At the r2SCAN+rVV10 level, Y (0001)/LiF (110) shows an interface distance d$_{int}$ of 2.43 angstrom. At the r2SCAN+rVV10 with HSE06 band edges level, a tetragonal Zr$_{5}$Te$_{4}$ (110) contact to cubic NaBr (100) (remark: this method failed a lab check: a barrier's change between two metals on one substrate) shows an n-type barrier height of 1.42 eV and a p-type barrier height of 3.92 eV. At the r2SCAN+rVV10 with HSE06 band edges level, I41/amd YPO4(100) on I41/amd ScVO4(100) shows a band offset VBM(YPO$_{4}$) − VBM(ScVO$_{4}$) of -0.298 eV and a band offset CBM(YPO$_{4}$) − CBM(ScVO$_{4}$) of 3.43 eV. At the r²SCAN level, Zn$_{4}$Sb$_{2}$O$_{9}$ (P$\bar{3}$c1) shows a cell volume per atom of 11 Å^3/atom.